Calculated properties

When cobalt (Co) (space group Fm$\bar{3}$m) (under uniaxial tension along [110], all other stress components relaxed) is calculated with GGA-PBEsol (remark: past the first instability in PBEsol), the length of the most stretched Co–Co bond at 6.2% tensile strain is 2.606 Å, the length of the most stretched Co–Co bond at 7.5% tensile strain is 2.636 Å, the length of the most stretched Co–Co bond at 8.6% tensile strain is 2.663 Å, the length of the most stretched Co–Co bond at 10% tensile strain is 2.698 Å and the length of the most stretched Co–Co bond at 12.5% tensile strain is 2.759 Å.